The reaction Hf(NMe2)4 → HfC8H24N4(H)* (in which the surface's O-H bond parts, with what it took from the surface in brackets; Hf(NMe2)4 = tetrakis(dimethylamido)hafnium) at a full inhibitor layer of aniline (bound by aniline + OH* → C6H6N* + H2O; 4.2 per nm²) on a-HfO2 with an OH site density of 6.7 sites/nm² (cell footprint 1.19 nm², gas pressure set to 10 Pa) was studied in transition-state theory on optB88-vdW//r2SCAN+rVV10 (remark: not checked against measurements; one patch of a glass that a learned potential made; with estimated vibrations), where its Arrhenius Ea of the reaction from the adsorbed state at 250 °C equals 1.46 eV, its log k (base 10, k in s⁻¹) for the surface reaction from the adsorbed state at 250 °C equals -5.0 and its log10 of forward reaction events per site per second at 250 °C, disregarding the reverse reaction equals -11.7.
Within PBEsol ΔSCF on r2SCAN+rVV10 geometries, a C atom (bonded to H and 2 C; one of 5 alike) of intact adsorbed MgCp2 on clean AlN(10-10) slab (surface coverage 1.08 nm⁻²) (remark: not checked against measurements; partly dissociated, with a bond stretched by over 18%) is found to have a C 1s XPS chemical shift vs. C bonded to H, 2 C and Mg in gaseous Cp2Mg of -0.54 eV.